DFT results

Q: What does rSCAN give for CsRbIn2I4 (space group C2) (remark: doubtful: it includes the strain energy of another functional's geometry)?
A: The formation energy is -1.21 eV per atom.

Task: estimate the r2SCAN meta-GGA result for CaLaTi4Ir6 (space group I4/mmm).
Answer: formation energy -0.84 eV per atom

Q: What does r²SCAN+SOC give for ordered GaP0.8Sb0.2 (space group R3m)?
A: The formation energy is -0.41 eV per atom.

Q: What does DFT (PBEsol) give for InGaAlBAs4 (space group I-4)?
A: The formation energy is -0.14 eV per atom.

Q: What does HSE06 hybrid DFT give for SrCuSi (space group P4/nmm)?
A: The formation energy is -0.29 eV per atom.

Task: estimate the WC result for Mg2Cd2Se3Te (space group Cm) (remark: doubtful: it includes the strain energy of another functional's geometry).
Answer: formation energy -0.77 eV per atom

Task: estimate the r2SCAN meta-GGA result for ordered Ta0.75Nb0.25As (space group C2).
Answer: formation energy -0.67 eV per atom

Task: estimate the r²SCAN+D3(BJ) result for cubic perovskite RbVF3.
Answer: formation energy -3.11 eV per atom